Computed values

At the r²SCAN on HSE06 geometries level, Se on O's site in monoclinic ZrO2 in P21/c (charge +1, spin 1/2, on the O site with 3 Zr at a mean 2.09 Å, about C1 symmetry, nucleus: Zr with 6 O at 2.05 to 2.28 Å and 1 Se at 2.54 Å, 2.54 Å from the atom with the most spin) (remark: this charge is never the stable one; the isotropic part is numerically unsure by about 3 MHz; the isotropic part lacks core polarization; in a test radical the isotropic part was over 25% off the all-electron value) shows an isotropic ⁹¹Zr hyperfine coupling a of -15.1 MHz.